First-principles data

Task: estimate the RPBE//rev-vdW-DF2 result for the reaction Rh(acac)(cod)* → Rh(CH3C(O)CHC(CH2)O)(cod)* + H* on Rh(111) precovered with 5.7 NH per nm² (1.57 nm² cell, acac: acetylacetonate, cod: 1,5-cyclooctadiene) (remark: it binds differently on the clean surface).
Answer: ΔΔE_TS (covered − clean, each vs. gas phase) 2.63 eV

Q: What does r²SCAN+rVV10//rev-vdW-DF2 give for the reaction SiH4* + Cl* → SiH3* + HCl* on Co/Si-terminated CoSi(100) precovered with 8.5 Cl per nm² (cell cross-section 1.17 nm^2) (remark: the same calculation in rev-vdW-DF2 missed its lab check on clean surfaces' barriers; the barrier may be too high, as the path starts above the reactants' lowest state; the surface itself rearranges; the layer rearranges into a higher form than its reference, and a lower one may exist; the slab's lower magnetic state isn't used; it binds differently on the clean surface)?
A: The ΔΔE_TS (covered − clean, each vs. gas phase) is 3.85 eV.